DFT results

We ran HISS on a (1 0 0)-oriented Ba<sub>2</sub>CrO<sub>3</sub>F surface (P4/nmm) (5.9 Å thick layer) and found that its magnetization M is 0.43 μB/atom.

When Rb<sub>2</sub>CrCl<sub>4</sub> (rubidium tetrachlorochromate(II)) (I4/mmm) is calculated with DFT (r2SCAN), the magnetization M is 0.57 μB/atom.

When a (11-20)-oriented Fe<sub>2</sub>CoNi<sub>3</sub> surface (P-3m1) (3.7 Å thick layer) is calculated with PBEsol+SOC, the magnetization M is 1.60 μB/atom.

We ran HISS on the (100) surface of CaCo4As2 (P42/mnm) (14.4 Å film) (remark: doubtful: the cells may be in different spin or electronic states, so their differences needn't come from the stated change) and found that its magnetization M is 1.05 μB/atom.

We ran hybrid DFT (HSE06) on ordered GdNi<sub>4</sub>Si<sub>0.5</sub>Ge<sub>0.5</sub> (Immm) and found that its magnetization M is 1.05 μB/atom.

When a (10-10)-oriented IrNi<sub>5</sub> surface (P-62m) (15.0 Å thick layer) is calculated with hybrid DFT (HSE06), the magnetization M is 0.92 μB/atom.

We ran hybrid DFT (HSE06) on the (100) surface of RhNi (I41/amd) (5.4 Å film) (remark: doubtful) and found that its magnetization M is 1.13 μB/atom.

When a (10-10)-oriented Hf<sub>2</sub>Co<sub>3</sub>Al surface (P6<sub>3</sub>/mmc) (8.7 Å thick layer) is calculated with hybrid DFT (HSE06) (remark: doubtful: the cells may be in different spin or electronic states, so their differences needn't come from the stated change), the magnetization M is 0.55 μB/atom.

We ran DFT-LDA on a sheet of SnTaVS6 (Cm) (2 layers) and found that its magnetization M is 0.17 μB/atom.

When a (1 0 0)-oriented Fe<sub>4</sub>Pt<sub>4</sub>Ni surface (I4/mmm) (16.1 Å thick layer) is calculated with hybrid DFT (HSE06), the magnetization M is 1.72 μB/atom.

We ran DFT (PBEsol) on Pt<sub>3</sub>Ni<sub>5</sub> (Cmmm) and found that its magnetization M is 0.52 μB/atom.

We ran hybrid DFT (HSE06) on a (010) slab of SrNiF<sub>4</sub> (thickness t ≈ 7 Å (ordered-cell indices), Cl substitution at the outermost F sites) and found that its magnetization M is 0.33 μB/atom.